Calculated properties

ScK₃Si₂O₇ (P6₃/mmc) by r2SCAN (remark: without LO-TO splitting) -> highest-frequency Γ mode without LO–TO splitting 1090 cm-1